According to DFT-r2SCAN, the (010) orthorhombic TiPtNiAl3 surface (Amm2, orthorhombic) (3.9 Å thick layer) has a WF of 4.28 eV.
According to DFT-PBE, the (010) orthorhombic NiPdGe2 surface (Pmn21, orthorhombic) (11.3 Å thick layer) has a WF of 4.56 eV.
According to DFT-PBEsol, the (11-20) rhombohedral MgAl surface (R-3m, rhombohedral) (9.2 Å thick layer) has a WF of 3.58 eV.
According to DFT-PBE, the (10-10) rhombohedral TiNbC2 surface (R-3m, rhombohedral) (5.4 Å thick layer) has a WF of 4.01 eV.